Calculated properties

r2SCAN meta-GGA run on amorphous ternary oxide containing indium and zinc in a mole ratio of 1 to 2, O atom (bonded to 3 In and 1 Zn; 3.52 Å from the defect) at an O vacancy (charge 0; the missing O was bonded to 2 In and 2 Zn; nearest metals In at 1.5 Å, Zn at 1.9 Å, Zn at 2.4 Å, In at 2.5 Å and Zn at 2.9 Å) (remark: such values missed their lab check; a learned potential made the glass; includes a lasting rearrangement of the glass) finished: ¹⁷O quadrupole coupling constant (C_Q) = -2.73 MHz, asymmetry parameter η of the electric field gradient tensor = 0.60
r2SCAN meta-GGA run on Al-for-W substitution at the CSL interface of tetragonal WSi2(110) and WC-type TaN(0001) (Ta-terminated), areal solute density 1/0.71 nm⁻², commensurate 4:9 surface cells, θ = 0.2°, ε(TaN) = 3.1%, 2.3% (remark: this method missed its lab check; an idealized interface, with no sites tried inside the TaN; the host has moments that may be an artifact; the conductor would break within itself first) finished: Rice-Wang ΔW_sep per solute, solute retained on the cleaved TaN surface (< 0 embrittling) = -0.81 eV, segregation-induced change in W_sep per unit area (solute staying on the TaN fracture surface) = -0.18 J m-2
RPBE ΔSCF on r²SCAN+rVV10 geometries run on clean Cu(111) surface, Ga atom (bonded to 3 F, and to Cu of the surface) of intact adsorbed GaF3, adsorbed at a surface density of 1.14 × 10¹⁴ per cm² (remark: not checked against measurements) finished: shift in Ga 2p3/2 core ionisation energy (binding energy plus adsorbate-free surface work function) relative to gallium attached to 3 F in GaF3 gas = -5.94 eV
DFT (PBEsol) run on β-Si3N4(0001) with 6.0 NH2 and 6.0 NH per nm², band of the antisymmetric Mo-F stretch of F bonded to Mo (mixed with the torsion of NH2 bonded to Si; one mode per cell) at the reacting site after the step N-MoF5* + NH3 → N-MoF4(NH2)* + HF (earlier: MoF6 binds at N-H and loses F as HF; one surface proton had also moved), 1.5 nm² cell (remark: not checked against measurements; the product may have lower forms; less sure, as it couples to atoms that were held; rough, from few k-points) finished: per-cell infrared absorption intensity summed over x and y in the surface plane = 400 km/mol
DD-PBE0 run on oxygen interstitial (O_i) in a-In-Ga-Zn-O with In:Ga:Zn = 2:1:1, site hosting a peroxide (O₂²⁻) unit at defect charge 0, one O lying 2.12 and 2.22 Å from two In atoms, the other 2.01 Å from Zn and 2.16 Å from In (remark: a learned potential made the glass; not checked against measurements, and a related check on crystals missed; a single hole may be bound too weakly; one site in one model) finished: E_c − ε(0/−1) = 0.31 eV, E_c − ε(−1/−2) = 1.12 eV, ε(−1/−2) − E_v = 1.99 eV
HSE06 on r²SCAN geometries run on a-In–Ga–Zn–O with cation ratio In:Ga:Zn = 5:1:3, Zn atom (bonded to 5 O; to 4 O without the defect; 3.66 Å from the defect) at an O vacancy with one H 3.7 Å away (charge +1; as H on metal; the missing O was bonded to 3 In and 1 Zn; the metals nearest to the vacant site are Zn at 1.6 Å, In at 2.1 Å, In at 2.6 Å, Zn at 3.0 Å and In at 3.0 Å) (remark: such values missed their lab check; a learned potential made the glass) finished: ⁶⁷Zn NMR quadrupolar coupling parameter C_Q = 35.2 MHz
PBEsol on HSE06 geometries run on GaN, Al–F defect pair (AlGa–FN), charge +1, spin 1/2, about Cs symmetry, nucleus: Ga with 3 N at 1.94 Å, with the most spin (remark: this charge is never the stable one; the isotropic part lacks core polarization) finished: Fermi contact term for ⁶⁹Ga = 1284 MHz, axial hyperfine coupling constant b of ⁶⁹Ga (with A∥ = a + 2b) = 67.6 MHz
HSE06 (relaxed in HSE06) run on chlorine interstitial (Cl_i) in a-In-Ga-Zn-O with In:Ga:Zn = 2:2:1 (remark: a learned potential made the glass; not checked against measurements; a lower hop is often missed; one hop doesn't show how mobile it is) finished: standard deviation over sites of the lowest single-hop barrier for Cl migration, charge -1 = 0.56 eV